Simulation summary

TASK gives trigonal RaSb2O6 (P-31m, trigonal) an electron effective mass of 0.50 m0. rVV10 predicts that triclinic C6H10Cl4N4Pt (P-1, triclinic) (at 0.5 GPa) has an electron effective mass of 2.45 m0.